Simulation summary

| formula | symmetry | method | minimum direct gap minus fundamental gap from HSE06 with spin-orbit coupling [eV] | HSE06 energy gap without minus with spin-orbit interaction [eV] |
|---|---|---|---|---|
| AsIn7P6 | Cmc21 | HSE06 with spin-orbit coupling | 0.00 | 0.04 |
| BeTe4Zn3 | I-42m | HSE06 with spin-orbit coupling | 0.03 | 0.31 |
| AuO3V | Pbcm | HSE06 with spin-orbit coupling | 0.03 | 0.10 |
| AuO3Ta | C2/m | HSE06 with spin-orbit coupling | 0.00 | 0.16 |
| Ca4MgSe4Te | I4/m | HSE06 with spin-orbit coupling | 0.40 | 0.20 |
| Cd3Te4Zn | P63mc | HSE06 with spin-orbit coupling | 0.00 | 0.30 |
| As2GaIn | P-4m2 | HSE06 with spin-orbit coupling | 0.00 | 0.12 |
| Cu2KRbTe2 | Cm | HSE06 with spin-orbit coupling | 0.10 | 0.01 |